Q: What does PBEsol give for LiO₁₂Ta₁₂ in #123?
A: The atomic volume is 11.9 A^3/atom.